| compound | symmetry | case | method | remark | result |
|---|---|---|---|---|---|
| 2H-SnS2 | P-3m1 | -1.5% biaxial strain in the (0001) plane | DFT-LDA | - | volume 21.4 Å³/atom |
| GaAl<sub>2</sub>PAs<sub>2</sub> | #71 | - | hybrid DFT (HSE06) | - | elastic Debye temperature 390.9 K |
| Y<sub>2</sub>CuGa | #123 | - | DFT (PBEsol) | - | elastic constant C13 56.87 GPa; elastic constant C33 116.8 GPa; elastic constant C44 45.18 GPa; Drude plasma energy (mean over directions) 3.673 eV; Drude plasma energy (in the basal plane) 3.586 eV; Drude plasma energy (along c) 3.840 eV |
| CsNaSeF6 | P312 | +2% biaxial strain in the (0001) plane, other dimensions held | DFT (r2SCAN) | without LO-TO splitting | highest zone-center phonon 520 cm-1 |
| Ni2Ta4S7O5 | Amm2 | - | HSE12 | - | magnetic moment 0.11 μB/atom |
| orthorhombic BaPtH₄ | No. 71 | - | DFT (r2SCAN) | - | formation energy -0.65 eV/atom |
| LiTaSe<sub>2</sub> | #187 | - | PET-OMat-S+D3(BJ) (machine-learned potential) | - | lowest optical phonon at the zone centre (negative if imaginary) 153.7 cm⁻¹ |
| Ca<sub>2</sub>HfZrP<sub>4</sub> | #10 | fixed Sr<sub>2</sub>HfZrP<sub>4</sub> cell | DFT (PBEsol) | - | density of states within about 0.2 eV of the Fermi level 0.148 states/eV per atom |
| CaPbSO<sub>6</sub> | #149 | - | PET-MAD-S 1.6 (machine-learned potential) | - | bulk modulus 111 GPa |
| Cu<sub>6</sub>GaGe | #187 | - | SevenNet-0 (machine-learned potential) | without LO-TO splitting | highest zone-center phonon 217 cm-1 |
| Na<sub>2</sub>ZrCl<sub>6</sub> | #148 | - | PET-OMAD-S+D3(BJ) (machine-learned potential) | without LO-TO splitting | highest zone-center phonon 316 cm-1 |
| RbGaTe<sub>2</sub> | #140 | - | BEEF-vdW | - | calculated band gap 0.90 eV |
| NiSiO3 | R-3 | -1.5% uniaxial strain along [0001] | DD-RSH-CAM | - | largest spin moment on one atom 1.838 μB |
| Sc4HfTiIr6 | C2/m | - | DFT (r2SCAN) | - | mean distance from Hf to its 14 nearest neighbours 2.962 Å; mean distance from Ti to its 14 nearest neighbours 2.946 Å |
| CdZn<sub>4</sub>STe<sub>4</sub> | #82 | - | hybrid DFT (HSE06) | - | calculated smallest direct gap 2.088 eV |
| VCr | #221 | - | rSCAN | - | calculated band gap 0.00 eV |